Calculated properties

* ZnSnSiO$_{5}$ in P1: r²SCAN+rVV10 volume per atom 11.1 A^3/atom
* TiNb2Mn4Al in P4/mmm, double counting: fixed, bands: r2scan, kelvin: 600: r²SCAN+DMFT at 600 K with a fixed double counting, paramagnetic paramagnetic DMFT band gap 0.0 eV, largest single-axis instantaneous local moment from dynamical mean-field theory 2.01 μ_B
* Cu$_{2}$NiO$_{3}$ in C2/c: r²SCAN+U net magnetic moment μ 0.00 Bohr magnetons per atom
* LiSr$_{3}$OsO$_{6}$ in R$\bar{3}$c, transition: Néel: r²SCAN fit to orders, Monte Carlo T_N from exchange constants fitted to spin-configuration energies 98 K